Q: What does r²SCAN give for orthorhombic Sc4Ir3Tl2 intermetallic [Cmmm]?
A: The density is 11.05 g/cm³, the cohesive energy is 5.43 eV/atom and the states at Fermi level is 0.287 per eV per atom.

Q: What does r²SCAN give for cubic PtSnSb (platinum tin antimonide) [P213]?
A: The density is 10.39 g/cm³, the cohesive energy is 4.24 eV/atom and the states at Fermi level is 0.642 per eV per atom.